Computed values

formula & symmetry & case & functional & remark & result \\
\hline
Sc4Rh7Ge6 & Im-3m & Hf substituting for Sc, 1 in 8 & PBEsol & - & substitution energy E_sub 0.30 eV \\
LaAuS2 & Pbcm, orthorhombic & neutral sulfur self-interstitial (S_i), relative to the pure elements, supercell of 32 atoms & HSE06 & doubtful: it includes the strain energy of another functional's geometry & formation energy E_f 1.34 eV \\
Co3Al3Si4 & Im-3m, cubic & tin-on-aluminum substitution (Sn_Al), 1 out of 12 & r2SCAN & - & electronic DOS in a window of about ±0.4 eV centered on the Fermi energy 0.279 states/eV per atom \\
Ta4V4GaGe3 & P2/m, monoclinic & - & PBEsol & - & polycrystalline longitudinal sound velocity 5.415 km/s; polycrystalline shear wave velocity 2.933 km/s; Debye temperature derived from elastic moduli 397.3 K \\
VW (100) & Cmmm, orthorhombic & slab thickness = 13.8 Å & SevenNet-0 (machine-learned potential) & - & surface formation energy 4.32 J/m2 \\
Sc5Te2 & Cmcm, orthorhombic & neutral tellurium self-interstitial (Te_i), 28-atom host supercell, Sc-rich regime & SG4 & doubtful: it includes the strain energy of another functional's geometry & formation energy E_f 4.44 eV \\
MoN & P3m1, trigonal & - & HSEsol & - & electronic DOS in a window of about ±0.4 eV centered on the Fermi energy 0.437 states/eV per atom \\
Ba2MgAl7 & P-4m2 & neutral Ba vacancy, 30-atom cell, from the pure elements & r2SCAN+SOC & doubtful: it includes the strain energy of another functional's geometry & formation energy E_f 3.44 eV \\